First-principles data

With PET-MAD-S 1.6 (machine-learned potential), we obtain for Cd3ZnTe4 (space group Pmm2) (remark: without LO-TO splitting) a highest optical phonon frequency at Γ of 172 cm^-1. Calculations on AuNaICl (space group R3m) with SevenNet-0 (machine-learned potential) (remark: without LO-TO splitting) yield a highest optical phonon frequency at Γ of 303 cm^-1. Calculations on InAlCd4Sr2Si2 (space group C2) (on the lattice of Sr2Zn4AlInSi2) with PBEsol (remark: without LO-TO splitting) yield a highest optical phonon frequency at Γ of 419 cm^-1. With PET-OMat-S (machine-learned potential), we obtain for CuNiBaSi (space group P63mc) (remark: without LO-TO splitting) a highest optical phonon frequency at Γ of 323 cm^-1.